TASK on r2SCAN geometries gives arsenic-doped Si3Ge (P-4m2) containing 7.5×10²⁰ cm⁻³ of substitutional As_Ge (6.25% of that sublattice) (ordered alloy, periodic array of neutral dopants, at the undoped r2SCAN lattice, no spin-orbit coupling) (remark: not checked against measurements) a scattering potential of the dopant for conduction electrons (product of cell volume and r.m.s. matrix element, wave vector change 0.57 Å⁻¹, 0.21 eV from the band edge) of 30 eV Å³.
RPBE at r2SCAN's lattice gives F on O's site next to F on O's site in Si2N2O (space group Cmc21) (charge 0, C1 symmetry) a ⟨d(F–Si)⟩ (2 neighbors, defect F with the larger minimum F–Si distance) of 1.811 Å and a length of the shortest F–Si bond at the defect center of 1.783 Å.
ωB97M-V//ωB97X-D3(BJ) gives the gas-phase dissociation BHCl2⁻ → BCl2 + H⁻ (remark: not checked against measurements) a D(0 K) of 3.90 eV.
LAK + Boltzmann transport gives D022 Al3Nb(112) with a flat, clean surface (primitive surface cell) (remark: the same calculation in r2SCAN missed its lab check on pure metals) a non-specularity 1 − p of electron scattering (0 if specular) of 0.674, a current-direction-averaged slope of film resistivity versus inverse thickness per surface, thick-film limit of 111.12 μΩ cm nm, a (ρ − ρ_bulk)·d per surface of a thick film, current parallel to [11-1] of 152.77 μΩ cm nm, a (ρ − ρ_bulk)·d per surface of a thick film, current parallel to [1-10] of 69.39 μΩ cm nm, a drift-momentum loss fraction 1 − p on electron scattering, as calculated before relaxation (specular = 0) of 0.658 and a thickness-normalized surface resistivity contribution, Δρ·t per surface, thick film, hypothetical perfectly diffuse surface of 164.88 μΩ cm nm.